First-principles data

At the PBEsol level, interstitial Zn in zinc-blende GaSb (space group F-43m) (neutral) (remark: from a small supercell, whose images affect the defect strongly) shows a Zn–Ga distance to the 4 nearest Ga neighbors of 2.73 angstrom and a Zn–Sb distance to the 6 nearest Sb neighbors of 3.08 angstrom.